Computed values

Compound; Space group; System; Functional; Result; observed
ZnTe; F-43m; +1.6% biaxial strain in the (001) plane; PBEsol; "VRH shear modulus G 23.89 GPa; Young's modulus (Voigt–Reuss–Hill average) 61.61 GPa; energy relative to the unstrained structure 2.220 meV per atom; Poisson's ratio νH in the Hill approximation 0.289; longitudinal wave velocity of the polycrystalline aggregate 3.769 km/s"; "unstrained ZnTe (F-43m): shear modulus 23.5 GPa, Poisson's ratio 0.31, longitudinal speed of sound 3.8 km/s (298 K); unstrained ZnTe (zincblende, F-43m): Young's modulus 64 GPa (isotropic polycrystal average)"
NbIr3; Pm-3m; -; PET-OMAD-S (machine-learned potential); "VRH shear modulus G 191.2 GPa; Young's modulus (Voigt–Reuss–Hill average) 474.3 GPa; C11 493.6 GPa; C12 209.5 GPa; C44 233.4 GPa; maximum zone-centre vibrational frequency of the computational cell 190.2 1/cm"; -
trigonal CdHgSe2; #156; -; PBEsol; "VRH shear modulus G 14.03 GPa; Young's modulus (Voigt–Reuss–Hill average) 38.59 GPa; C11 71.57 GPa; C12 45.22 GPa; C13 37.13 GPa; C33 81.42 GPa"; -
tetragonal WVC2; #115; -; MACE-MPA-0 (machine-learned potential); "VRH shear modulus G 27.86 GPa; Young's modulus (Voigt–Reuss–Hill average) 79.63 GPa; C11 246.4 GPa; C12 164.2 GPa; C13 161.4 GPa; C33 222.6 GPa"; -
trigonal MgZnO2; #156; (0001) in-plane biaxial strain of +1.5%; PBEsol; "VRH shear modulus G 41.15 GPa; Young's modulus (Voigt–Reuss–Hill average) 111.0 GPa; C11 193.2 GPa; C12 107.7 GPa; C13 98.17 GPa"; -
SrPb3Se4; Pm-3m; -; PBEsol; "VRH shear modulus G 27.30 GPa; Young's modulus (Voigt–Reuss–Hill average) 69.55 GPa; maximum zone-centre vibrational frequency of the computational cell 158.0 1/cm; Poisson's ratio νH in the Hill approximation 0.274; longitudinal wave velocity of the polycrystalline aggregate 3.442 km/s; polycrystalline transverse sound velocity 1.921 km/s"; -
wurtzite MgSe; P63mc; -; PBEsol; "VRH shear modulus G 14.50 GPa; Young's modulus (Voigt–Reuss–Hill average) 39.51 GPa; C11 69.18 GPa; C12 41.23 GPa; C13 35.73 GPa"; -
rock salt magnesium sulfide; #225; -; PBE; "VRH shear modulus G 51.95 GPa; Young's modulus (Voigt–Reuss–Hill average) 126.3 GPa; C11 139.5 GPa; C12 41.41 GPa; C44 54.00 GPa; Poisson's ratio νH in the Hill approximation 0.216"; -